Simulation summary

Formula  Case  Functional  Remark  Energy of the transition state less that on the clean surface, both relative to the gas [eV]
the reaction CH3CH2I* → CH3CHI* + H* on Rh(111) precovered with 3.0 CH2CHCH2 per nm²  1.01 nm² cell  rev-vdW-DF2  this method missed its lab check on clean surfaces' barriers; the barrier may be too high, as the path starts above the reactants' lowest state; the clean surface's value is doubtful  0.99
the reaction CH3OH* → CH3* + OH* on Ru(0001) precovered with 2.0 CH2CHCHCH2 per nm²  1.02 nm² cell  optB88-vdW//rev-vdW-DF2  the same calculation in rev-vdW-DF2 missed its lab check on clean surfaces' barriers; a structure isn't fully relaxed; a lower path, on which other bonds change too, may exist; it binds differently on the clean surface  -0.27
the reaction Si2H6* → SiH3SiH2* + H* on Si-terminated Mo3Si(110) precovered with 17.0 O per nm²  1.35 nm² cell  optB88-vdW//rev-vdW-DF2  the same calculation in rev-vdW-DF2 missed its lab check on clean surfaces' barriers; the layer has a lower arrangement that the search missed; the barrier may be too high, as the path starts above the reactants' lowest state; the surface itself rearranges; counts from the reactant's rearranged layer; the top may be too high, as its layer is in a higher form than the reactant's; the search may have missed a lower arrangement of the layer; may include a further rebuilding of the surface; it binds differently on the clean surface  4.93
MoO₂Br₂* → MoO₂Br* + Br* on Mo(321) precovered with 7.2 CO/nm²  surface cell area 1.11 nm²  optB88-vdW//rev-vdW-DF2  the same calculation in rev-vdW-DF2 missed its lab check on clean surfaces' barriers; the saddle has no imaginary mode on a rigid slab; the layer rearranges into a higher form than its reference, and a lower one may exist; the clean surface's value is doubtful  2.16
the reaction Si3H8* + F* → SiH3SiH2SiH2* + HF* on Si-terminated tetragonal MoSi2(112) precovered with 14.5 F per nm²  1.24 nm² cell  optB88-vdW//rev-vdW-DF2  the same calculation in rev-vdW-DF2 missed its lab check on clean surfaces' barriers; the layer has a lower arrangement that the search missed; the barrier may be far too high, as the path may not begin at the reactant's lowest pose; the surface itself rearranges; the layer rearranges into a higher form than its reference, and a lower one may exist; may include a further rebuilding of the surface  1.81
reaction SiCl* → Cl* + Si* on Ni-terminated δ-Ni2Si(100) (axes b < a < c) precovered with 15.3 Si per nm²  surface cell area 1.05 nm²  optB88-vdW//rev-vdW-DF2  the same calculation in rev-vdW-DF2 missed its lab check on clean surfaces' barriers; the barrier may be too high, as the path starts above the reactants' lowest state; the clean surface's value is doubtful  1.12
reaction AlH3(N(CH3)3)* → AlH3* + N(CH3)3* on Al-terminated RuAl(100) precovered with 2.5 Me-amd per nm²  1.61 nm² cell, Me-amd: N,N'-dimethylacetamidinate  RPBE//rev-vdW-DF2  only an estimate, as no saddle converged; the clean surface's cell may differ in width; the top lies below the separated reactants or products  0.74
the reaction SiH4* → SiH3* + H* on Ru/Si-terminated CsCl-type RuSi(110) precovered with 2.1 tmm per nm²  0.97 nm² cell, tmm: trimethylenemethane  optB88-vdW//rev-vdW-DF2  the same calculation in rev-vdW-DF2 missed its lab check on clean surfaces' barriers; the clean surface's value is doubtful  -0.17
elementary step N₂H₄* → 2 NH₂* on an Ir(111) slab with 1.9 EtCp/nm² precoverage  surface cell area 1.61 nm²  optB88-vdW//rev-vdW-DF2  the same calculation in rev-vdW-DF2 missed its lab check on clean surfaces' barriers; the clean surface's cell may differ in width  0.53
the reaction Ni(iPr-dad)2* → Ni(iPr-dad)* + iPr-dad* on Al/Ni-terminated NiAl(110) precovered with 21.9 Ni per nm²  1.64 nm² cell, iPr-dad: 1,4-diisopropyl-1,4-diazabutadiene  r²SCAN+rVV10//rev-vdW-DF2  the same calculation in rev-vdW-DF2 missed its lab check on clean surfaces' barriers; the barrier may be far too high, as the path may not begin at the reactant's lowest pose; may include the slab's own magnetism; the program warned about an electronic state; DFT didn't follow the whole path; it binds differently on the clean surface; the clean surface's value is doubtful  -1.48
the reaction SiH3N(CH3)2* → SiH2N(CH3)2* + H* on Si-terminated TaSi2(10-12) precovered with 6.5 I per nm²  1.53 nm² cell  optB88-vdW//rev-vdW-DF2  the same calculation in rev-vdW-DF2 missed its lab check on clean surfaces' barriers; the surface itself rearranges; the search may have missed a lower arrangement of the layer; it binds differently on the clean surface  2.86
reaction SiCl* + H* → HCl* + Si* on Si-terminated tetragonal WSi2(112) precovered with 14.5 O per nm²  surface cell area 1.24 nm²  optB88-vdW//rev-vdW-DF2  the same calculation in rev-vdW-DF2 missed its lab check on clean surfaces' barriers; the layer has a lower arrangement that the search missed; the barrier may be too high, as the path starts above the reactants' lowest state; the surface itself rearranges; the layer rearranges into a higher form than its reference, and a lower one may exist; may include a further rebuilding of the surface; the clean surface was searched harder than the layer  1.74
Langmuir–Hinshelwood step Si₃H₈* + I* → SiH₃SiH₂SiH₂* + HI* on I-precovered (5.2 I per nm²), Si-terminated NbSi₂(101̄2)  surface cell area 1.53 nm²  optB88-vdW//rev-vdW-DF2  the same calculation in rev-vdW-DF2 missed its lab check on clean surfaces' barriers; the barrier may be too high, as the path starts above the reactants' lowest state; the surface itself rearranges; it binds differently on the clean surface; the clean surface's value is doubtful  1.38
SiH₃CH₃* → CH₃* + SiH₃* on the (100) face of CoSi, Co/Si-terminated, with 3.4 CH₂CHCH₂ nm⁻² preadsorbed  surface cell area 1.17 nm²  r²SCAN+rVV10//rev-vdW-DF2  the same calculation in rev-vdW-DF2 missed its lab check on clean surfaces' barriers; the layer rearranges into a higher form than its reference, and a lower one may exist; the slab's lower magnetic state isn't used; the clean surface's value is doubtful  0.68
Langmuir–Hinshelwood step TaF₅* + H* → TaF₄* + HF* on H-precovered (17.2 H per nm²), Al-terminated Al₃Ta(110)  surface cell area 1.4 nm²  r²SCAN+rVV10//rev-vdW-DF2  the same calculation in rev-vdW-DF2 missed its lab check on clean surfaces' barriers; the barrier may be too high, as the path starts above the reactants' lowest state; the surface itself rearranges; the layer rearranges into a higher form than its reference, and a lower one may exist; the search may have missed a lower arrangement of the layer; may include a further rebuilding of the surface; only an estimate, as no saddle converged; it binds differently on the clean surface  3.51
Co(CH₂CHCH₂)(CO)₃* dissociation into Co(CH₂CHCH)(CO)₃* and H* on Si-terminated CoSi₂(111) with 6.1 preadsorbed I atoms per nm²  surface cell area 1.49 nm²  r²SCAN+rVV10//rev-vdW-DF2  the same calculation in rev-vdW-DF2 missed its lab check on clean surfaces' barriers; the barrier may be far too high, as the path may not begin at the reactant's lowest pose; the layer rearranges into a higher form than its reference, and a lower one may exist; the search may have missed a lower arrangement of the layer; it binds differently on the clean surface  1.60